At the derived from perturbation theory for the dielectric response (r²SCAN) level, Li2BrO2(ClO2) [Cm] shows a birefringence within the layers of 0.316.

According to derived from perturbation theory for the dielectric response (r²SCAN), β-PbO has a birefringence within the layers of 0.113.

According to derived from perturbation theory for the dielectric response (r²SCAN), GeOS [Cmc2_1] has a birefringence within the layers of 0.433.

According to derived from perturbation theory for the dielectric response (r²SCAN), GaS [C2/m] has a birefringence within the layers of 0.107.

At the derived from perturbation theory for the dielectric response (r²SCAN) level, CuHS [P2/c] shows a birefringence within the layers of 0.225.

At the derived from perturbation theory for the dielectric response (r²SCAN) level, ZrSe3 [P2_1/m] shows a birefringence within the layers of 0.146.